polar orthorhombic HfO2 [Pca21, no. 29], interstitial B (B(i)), chemical potentials referenced to the elemental phases / HSE06 (remark: a lower state may be missing; not checked against measurements) / formation energy with Fermi level in mid gap 0.93 eV / most stable charge with Fermi level in mid gap 3 e / formation energy with Fermi level at valence band top (charge +3) -8.18 eV / formation energy with Fermi level at valence band top (charge +1) 0.27 eV / formation energy with Fermi level at valence band top (charge -1) 8.91 eV